compound  symmetry  case  method  remark  result
HfNi2Si2  #139  -1% uniaxial strain along [001]  PBEsol  -  ρλ figure of merit for c-axis transport 7.210 10⁻¹⁶ Ω m²; energy relative to the unstrained structure 0.629 meV atom⁻¹; σ_uniaxial (tensile > 0) -1.640 GPa
ordered Sn0.375Si0.125Ge0.5  #8  +3% uniaxial strain along [001], other dimensions held  PET-OMat-S (machine-learned potential)  -  lowest zone-center optical phonon frequency (negative if imaginary) 39.18 1/cm
barium metatantalate (BaTa2O6)  #162  +1.6% biaxial strain in the (0001) plane  PET-OMat-S (machine-learned potential)  -  average lattice thermal conductivity at 300 K 2.746 W/m-K; lattice thermal conductivity perpendicular to the c axis at 300 K 3.407 W/m-K; κph ∥ c at 300 K 1.422 W/m-K; directionally averaged lattice thermal conductivity at 300 K without isotope scattering 2.748 W/m-K
MnCo3Ga4  #123  +2% uniaxial strain along [001]  HSE06  -  computed energy band gap 0.0 eV
TaCu  #187  -  PBEsol  -  Debye temperature derived from elastic moduli 276.9 K
SbSeCl  #12  -  HSE06+D3  -  computed energy band gap 1.5 eV
ordered InSe0.75S0.25  #160  -0.5% uniaxial strain along [11-20]  HSE06+D3(BJ)  -  computed energy band gap 1.3 eV
Ti6PtAu  Pm-3  on the lattice of Ti6PtIn  r2SCAN  -  intrinsic resistivity at 300 K 69 micro-ohm cm
ordered In0.25Al0.75P  #156  +6.75% shear strain between [0001] and [1-100]  PBEsol  -  energy relative to the unstrained structure 9.975 meV atom⁻¹; shear stress σs 2.182 GPa
ordered ZnS0.6Te0.4  #5  +3% uniaxial strain along [010]  HSE06  -  maximum distance from Zn to its first-shell neighbors 2.648 Å; strain averaged over the two transverse directions -1.040 %
AuCuS  #63  -  N12  -  atomic volume 18 Å3/atom
MgMnNi4Au2N2  #139  -  PBEsol  not the ground state  formation enthalpy -0.3 eV/atom
In2Ga3AlAs6  #156  -  PBEsol  without LO-TO splitting  top zone-centre optical mode 358 1/cm
Sr5Te2S2Se  #12  -  PBEsol  -  polycrystalline P-wave velocity 4.190 km s⁻¹; polycrystalline transverse sound velocity 2.458 km s⁻¹; Debye temperature derived from elastic moduli 258.6 K
In3PAsBi  #44  -  r2SCAN  -  atomic volume 31 Å3/atom
In2AlGaP2Sb2  #8  -  PBEsol  -  computed direct band gap 0.273 eV